First-principles data

crystal & space group & method & permittivity at 633 nm (ε1) & permittivity at 633 nm (ε2) \\
\hline
La2Ru2Al & Cmce & r2SCAN & 3.9 & 28 \\
Sc5ZrNi6 & Cmmm & r2SCAN & 0.42 & 8.2 \\
Sr2AuGaN & P21/m & r2SCAN & 1.6 & 4.6 \\
orthorhombic SrIrPdAl$_{5}$ & Imm2 & r2SCAN & -8.3 & 12 \\
cubic Y$_{12}$InGa$_{6}$ & Im$\bar{3}$ & r2SCAN & -1.0 & 24 \\
hexagonal Ta$_{3}$SiS$_{6}$ & P6$_{3}$/mcm & r2SCAN & 16 & 4.7 \\
tetragonal MgPd$_{7}$As$_{2}$Te$_{2}$ & I4/mmm & r2SCAN & -13 & 22 \\
YScZn2Sn2 & P63/mmc & r2SCAN & 3.0 & 23 \\
TiV3B4 & Pmm2 & r2SCAN & 2.7 & 21 \\
hexagonal Hf$_{2}$PtP$_{2}$ & P6$_{3}$/mmc & r2SCAN & 5.0 & 21 \\
tetragonal NiZnSn & P4/nmm & r2SCAN & 0.86 & 15 \\
Ag3ThBr2Cl6 & C2/m & r²SCAN+rVV10 & 3.1 & 0.47 \\
Y6P2TeSe3 & C2/m & r2SCAN & -0.91 & 3.1 \\
cubic CaY$_{3}$Co & Pm$\bar{3}$m & r2SCAN & -4.0 & 17 \\
hexagonal MgNi$_{2}$In & P6$_{3}$/mmc & r2SCAN & -4.7 & 12 \\
Mg3IrZn2 & P2/m & r2SCAN & -17 & 25 \\
tetragonal Sc$_{3}$RuAl$_{2}$ & P4/mmm & r2SCAN & 6.0 & 30 \\
tetragonal CaCuZnGe$_{2}$ & I$\bar{4}$m2 & r2SCAN & 2.0 & 17 \\
tetragonal Ti$_{2}$CuZn$_{5}$ & I4/mmm & r2SCAN & 4.0 & 20 \\
orthorhombic Ca$_{6}$Au$_{5}$P & Cmmm & r2SCAN & -7.3 & 11 \\
naldrettite (Pd$_{2}$Sb) & - & r2SCAN & -6.8 & 19 \\
MgZn5 & P6/mmm & r2SCAN & -11 & 22 \\
Mg2PdAu8 & C2/m & r2SCAN & -12 & 8.8 \\
AgInSn & Cm & r2SCAN & -22 & 28 \\